Calculated properties

Ca$_{3}$Pd$_{20}$Si$_{6}$ (Fm-3m, cubic) / r²SCAN / N(E$_{F}$) 0.37 per eV per atom
Cu$_{2}$Eu$_{3}$P$_{4}$Zn$_{2}$ (P-3m1, trigonal) / r²SCAN / N(E$_{F}$) 0.26 per eV per atom
Ga$_{2}$InPd$_{9}$ (P4/mmm, tetragonal) / r²SCAN / N(E$_{F}$) 0.78 per eV per atom
BaSn$_{2}$Zn$_{2}$ (P4/nmm, tetragonal) / r²SCAN / N(E$_{F}$) 0.25 per eV per atom
Ga$_{3}$Mg$_{8}$Zn$_{2}$ (Cmmm, orthorhombic) / r²SCAN / N(E$_{F}$) 0.38 per eV per atom
CsCl-type AuEr / r²SCAN / N(E$_{F}$) 0.46 per eV per atom
La2Ru (Pnma) / r²SCAN / N(E$_{F}$) 0.61 per eV per atom
In$_{3}$Rh$_{2}$Ti$_{3}$ (P-62m, hexagonal) / r²SCAN / N(E$_{F}$) 0.41 per eV per atom
Ca$_{5}$Mg$_{6}$Sr (Cmmm, orthorhombic) / r²SCAN / N(E$_{F}$) 0.79 per eV per atom
In$_{4}$Pd$_{2}$Sc$_{5}$ (Pbam, orthorhombic) / r²SCAN / N(E$_{F}$) 0.47 per eV per atom
Bi$_{7}$Zr$_{10}$ (P-31m, trigonal) / r²SCAN / N(E$_{F}$) 0.62 per eV per atom
In$_{3}$MgTe$_{8}$Y$_{3}$ (R-3m, rhombohedral) / r2SCAN+rVV10 / N(E$_{F}$) 0.45 per eV per atom
Ge$_{4}$Hf$_{2}$V$_{3}$ (P2$_{1}$/c, monoclinic) / r²SCAN / N(E$_{F}$) 0.51 per eV per atom
Ni$_{2}$O$_{6}$SbZn (R3, rhombohedral) / r2SCAN+U / N(E$_{F}$) 0.031 per eV per atom
Pt2AlSn4 (R-3m) / r²SCAN / N(E$_{F}$) 0.23 per eV per atom
Ba$_{2}$IrRh$_{3}$Sb$_{4}$ (P-4m2, tetragonal) / r²SCAN / N(E$_{F}$) 0.50 per eV per atom